Simulation summary

Within transition-state theory on rev-vdW-DF2//r2SCAN+rVV10, the reaction NH3(g) + CH3* → NH2* + CH4(g) (exchange with a surface group; the molecule's H atom bonds to the surface group's C atom, and the rest of the molecule stays on the surface) at a surface Ga atom on otherwise clean GaN(10$\bar{1}$0) with one Mg atom in the nearest like top site that isn't bonded to the site (next to an H-covered N atom, in-plane cell area 1.32 nm²) (remark: not checked against measurements) is found to have a base-10 logarithm of the per-site rate (s⁻¹, per free site) of barrier crossing from the gas at 1 Torr and 700 °C of 1.6, a base-10 logarithm of the per-site rate (s⁻¹, per free site) of barrier crossing from the gas at 1 Torr and 900 °C of 1.8, a base-10 logarithm of the per-site rate (s⁻¹, per free site) of barrier crossing from the gas at 1 Torr and 1100 °C of 1.9, a log10 of the surface reaction rate constant in s⁻¹, starting from the adsorbed state, at 700 °C of 5.8, a log10 of the surface reaction rate constant in s⁻¹, starting from the adsorbed state, at 900 °C of 7.0 and a log10 of the surface reaction rate constant in s⁻¹, starting from the adsorbed state, at 1100 °C of 7.9.
Within LAK on r2SCAN geometries, an O atom (bonded to 3 Ga; 2.65 Å from the defect) at an O vacancy with one H 2.3 Å away (charge -1; as H on metal; the missing O was bonded to 3 Ga; the metals nearest to the vacant site are Ga at 1.0 Å, Ga at 1.7 Å, Ga at 3.0 Å, Ga at 3.5 Å and Ga at 3.6 Å) in am-Ga$_2$O$_3$ (remark: such values missed their lab check; a learned potential made the glass; metals trap two of the electrons; includes a lasting rearrangement of the glass) is found to have an oxygen-17 quadrupolar coupling C_Q of 5.81 MHz.
Within DFT (r2SCAN), a Ga-on-As antisite defect complexed with substitutional O on the As site in zinc-blende GaAs (lowest-energy configuration for each charge state) is found to have a relaxation volume of the defect with charge 0 of -10.1 Å3, a lowest (most negative or least positive) strain derivative of the formation energy among defect orientations, (001) biaxial tension, q = 0 of 29 meV/%, a maximum dE_f/dε over defect orientations for biaxial tensile strain in the (001) plane, charge state 0 of 70 meV/%, a lowest slope of formation energy vs. tensile strain among defect orientations, uniaxial stress along [110], charge 0 of -29 meV/% and a strain derivative of the defect formation energy for uniaxial stress along [110] (tensile strain positive), charge state 0, maximum over defect orientations of 86 meV/%.
Within PBE0-D4//rev-vdW-DF2, solid Gd(C2H12B2N)3(thf) (C2H12B2N has SMILES [BH3-][N+]([BH3-])(C)C) (molecular crystal, space group Pca21, 8 formula units per primitive cell, an ordered model of a disordered crystal) (remark: the same calculation in rev-vdW-DF2 missed its lab check on differences between like compounds) is found to have a sublimation energy at 0 K without ZPE of 116.1 kJ/mol, a ΔH$_{sub}$(298 K) estimated as ΔE$_{static}$ − 2RT of 111.1 kJ/mol and a D4 contribution to ΔE$_{sub}$ (static) of 121.6 kJ/mol.
V_O in a-In-Sn-Zn-O (In:Sn:Zn = 1:1:1) (mean over sites, Fermi level at the conduction band minimum, against ½O$_2$) was studied in DD-PBE0 (remark: a learned potential made the glass; not checked against measurements), where its energy required to form the defect in charge state +2 equals 3.11 eV.
Hf(NMe2)4 adsorbed on bare zinc-blende ZnS(110) (not dissociated, surface concentration 0.82E14 cm-2) was studied in RPBE-D3//r2SCAN+rVV10 (remark: the same calculation in r2SCAN+rVV10 missed its lab check), where its energy of adsorption, negative when adsorption is favorable equals -1.59 eV.
Within PBEsol on HSE06 geometries, substitutional Fe on the Ga site complexed with substitutional S on the N site in wurtzite GaN (P6$_3$mc) (charge +1, spin 5/2, about C3v symmetry, nucleus: Ga with 4 N at 1.94 to 1.98 Å, 4.77 Å from the atom with the most spin) is found to have a ⁶⁹Ga quadrupole coupling constant of 7.51 MHz and a spin-up minus spin-down electron count in the atom's Voronoi cell of 0.006 electrons.
Within ωB97M-V/SMD//B3LYP-D4, the aqueous cleavage of the Si-Si bond of SiF3-SiH3 (a cluster model of silicon) by water (helped by NH3) (3 further explicit waters, etchant at 1 mol/L, associative path) (remark: this method missed its lab check) is found to have a Gibbs energy ΔG of the post-reactive complex relative to the reactants at infinite separation (25 °C) of -149.1 kJ/mol.
Within DFT (PBEsol), diffusion of the pair of substitutional S and a vacancy on Al sites along the (101)[010] symmetric tilt grain boundary in θ-CuAl2 (remark: not checked against measurements; a path might leave an antisite behind; a lower structure of the clean boundary exists) is found to have a migration energy along [010] of 1.15 eV, a migration energy along [$\bar{1}$01] of 1.15 eV, an excess migration barrier over bulk for the easiest direction of 0.29 eV and a migration barrier in the easiest direction minus the bulk's, plus the segregation energy of -0.23 eV.
Substitutional Al on the Hf site complexed with substitutional Sc on the Hf site in baddeleyite-type HfO$_2$ (charge -1, spin 1/2, about C1 symmetry, nucleus: Hf with 7 O at 2.03 to 2.28 Å, 3.68 Å from the atom with the most spin) was studied in PBEsol on HSE06 geometries (remark: this charge is never the stable one), where its spin-up minus spin-down electron count in the atom's Voronoi cell equals 0.003 electrons.
A vacancy of O in cubic Sc2O3 (Ia-3) (net spin 0 μB at charge 0 and 1 μB at charge -1) was studied in DD-r2SCAN (remark: such values missed their lab check), where its optical ionization energy (vertical) for electron detrapping from charge -1 equals 1.54 eV and its E$_{em}$ for hole capture at q = -1 (vertical, if radiative) equals 5.17 eV.
The band of the Al-O stretch of O bonded to Al and Hf (mixed with the Hf-O stretch of O bonded to Al and Hf; one mode per cell) at the reacting site after the step O-H* + Hf(NMe2)4 → O-Hf(NMe2)3* + HNMe2 on AlN(10-10), with one OH on each top Al and one H on each top N (0.9 nm² cell) was studied in r2SCAN+rVV10 (remark: noisy force constants; the product may have lower forms), where its longitudinal Cartesian force constant between the bonded atoms equals 20.3 eV/Å² and its share of the assigned vibration in the band equals 71 %.
Within r2SCAN+rVV10, a 3-layer stack of α-In2Se3-type Ga2Se3 (fourfold side down) in AbBcA BcCaB CaAbC stacking (stacking listed bottom to top, anions in uppercase) (remark: not checked against measurements; rough, as the gap is nearly or fully closed) is found to have a layer-projected weight of the conduction band minimum (CBM) on layer 2 from the bottom of 5 % and a layer-projected weight of the conduction band minimum (CBM) on layer 3 from the bottom of 0.00 %.
Within HISS, a vacancy on the O sublattice in rutile SnO$_2$ (P4$_2$/mnm) (total magnetic moment 0 μB for q = +2 and 1 μB for q = +1) (remark: such values missed their lab check) is found to have an optical ionization energy (vertical) for electron detrapping from charge +1 of 1.92 eV and an E$_{em}$ for hole capture at q = +1 (vertical, if radiative) of 2.13 eV.
an O vacancy with added F near the Al$_2$O$_3$/As-terminated In$_{0.5}$Ga$_{0.5}$As(001) interface (in amorphous Al$_2$O$_3$, 1.8 Å from interface 1, where the upper (001) face of In$_{0.5}$Ga$_{0.5}$As, terminated by As, meets Al$_2$O$_3$) was studied in TASK (remark: one site in one model; shallow levels aren't counted), where its energetically favoured charge state with E$_F$ at the top of the In$_{0.5}$Ga$_{0.5}$As valence band equals 1 e and its lowest-energy charge state with the Fermi level at the In$_{0.5}$Ga$_{0.5}$As CBM equals -1 e.
Within r2SCAN ΔSCF on r2SCAN+rVV10 geometries, a Pt atom (bonded to 4 C, and to 3 Rh of the surface) of intact adsorbed Pt(MeCp)Me3 on adsorbate-free Rh (111) facet (θ = 1.01 nm⁻²) (remark: not checked against measurements; partly dissociated, with a bond stretched by over 18%; less sure for a transition metal in a compound) is found to have a core-level Pt 4f7/2 binding-energy shift (relative to Pt bonded to 8 C in gaseous Pt(MeCp)Me3, after adding the adsorbate-free surface's work function) of -1.32 eV, an initial-state part of the Pt 4f7/2 shift (relative to Pt bonded to 8 C in gaseous Pt(MeCp)Me3, after adding the adsorbate-free surface's work function) of 1.25 eV and a final-state (screening) part of the Pt 4f7/2 shift (relative to Pt bonded to 8 C in gaseous Pt(MeCp)Me3, after adding the adsorbate-free surface's work function) of -2.57 eV.